Computed values

Task: estimate the r²SCAN result for B₃BaClO₅ (P-42₁m).
Answer: net magnetic moment μ 0.00 μ_B/atom

Task: estimate the r²SCAN result for BaO₆Pt₂Sr (P3m1).
Answer: net magnetic moment μ 0.00 μ_B/atom

Q: What does r²SCAN give for BClMg₂N₂ (C2/c)?
A: The net magnetic moment μ is 0.00 μ_B/atom.

Task: estimate the r²SCAN result for Nb₃Si (Cmmm).
Answer: net magnetic moment μ 0.00 μ_B/atom

Q: What does r²SCAN give for Al₂La₂O₉Sr₃ (I4/mmm)?
A: The net magnetic moment μ is 0.00 μ_B/atom.

Task: estimate the r2SCAN+U result for AuCl₅Mn (I4).
Answer: net magnetic moment μ 0.00 μ_B/atom

Q: What does r²SCAN give for tavorite FFeO₄S (C2/c)?
A: The net magnetic moment μ is 0.00 μ_B/atom.

Q: What does r²SCAN give for InPt₂Zr₂ (P4₂/mnm)?
A: The net magnetic moment μ is 0.00 μ_B/atom.

Q: What does r2SCAN+rVV10 give for cubic CsCdCl3 (Pm-3m)?
A: The net magnetic moment μ is 0.00 μ_B/atom.

Q: What does r²SCAN give for Cu3Cd2Sn (P63/mmc)?
A: The net magnetic moment μ is 0.00 μ_B/atom.

Q: What does r²SCAN give for LiCoPdF6 (P-31c)?
A: The net magnetic moment μ is 0.00 μ_B/atom.

Q: What does r2SCAN+D4 give for (CH₄N₂)(C₂N₂S₄) (P1)?
A: The net magnetic moment μ is 0.00 μ_B/atom.

Q: What does r2SCAN+rVV10 give for Ba5Tl2Bi (I4/mcm)?
A: The net magnetic moment μ is 0.11 μ_B/atom.

Task: estimate the r2SCAN+rVV10 result for CdTa2S4 (P3m1).
Answer: net magnetic moment μ 0.00 μ_B/atom

Q: What does r²SCAN give for Mg2Ru5Sn3 (C2/m)?
A: The net magnetic moment μ is 0.00 μ_B/atom.

Q: What does r2SCAN+rVV10 give for Cs₂I₄Mn (I-42m) (remark: the magnetic order is undecided)?
A: The net magnetic moment μ is 0.71 μ_B/atom.

Q: What does r2SCAN+rVV10 give for Cr₂Mn₃S₈ (Imm2)?
A: The net magnetic moment μ is 0.54 μ_B/atom.

Q: What does PBE give for As₃Cs₃Na₂Zr (C2/m)?
A: The net magnetic moment μ is 0.00 μ_B/atom.

Task: estimate the r²SCAN result for Co₃FeHf₂Si₄ (P-4m2).
Answer: net magnetic moment μ 0.00 μ_B/atom

Q: What does r2SCAN+rVV10 give for ikaite (CaCO₃·6H₂O)?
A: The net magnetic moment μ is 0.00 μ_B/atom.

Q: What does r²SCAN give for Ni₃Zn (Pm-3m)?
A: The net magnetic moment μ is 0.36 μ_B/atom.

Q: What does r²SCAN give for GaLi₂Mn₂Te₅ (P2₁)?
A: The net magnetic moment μ is 0.90 μ_B/atom.

Task: estimate the r2SCAN+D4 result for BiBr₃ (Pnma).
Answer: net magnetic moment μ 0.00 μ_B/atom

Task: estimate the r²SCAN result for LaO₉Ta₃ (P-3m1).
Answer: net magnetic moment μ 0.00 μ_B/atom

Task: estimate the r²SCAN result for RbV2Se2F (P4/mmm).
Answer: net magnetic moment μ 0.00 μ_B/atom

Q: What does PBE give for HMnSiZr (P4/nmm)?
A: The net magnetic moment μ is 0.51 μ_B/atom.

Q: What does r²SCAN give for Cu₂GaLi (Fm-3m)?
A: The net magnetic moment μ is 0.00 μ_B/atom.

Task: estimate the HSE06+D3 result for BrPtSe (C2/m).
Answer: net magnetic moment μ 0.00 μ_B/atom

Task: estimate the rev-vdW-DF2 result for 2H-S₂W (P6₃/mmc).
Answer: net magnetic moment μ 0.00 μ_B/atom

Q: What does r2SCAN+U give for Fe₁₁NaO₁₆ (P2/m) (remark: the magnetic order is undecided)?
A: The net magnetic moment μ is 0.46 μ_B/atom.

Task: estimate the r2SCAN+rVV10 result for AgBa₂NbO₆ (I4/m).
Answer: net magnetic moment μ 0.00 μ_B/atom

Task: estimate the r2SCAN+U result for CrMn₂O₆Ru (R3).
Answer: net magnetic moment μ 1.00 μ_B/atom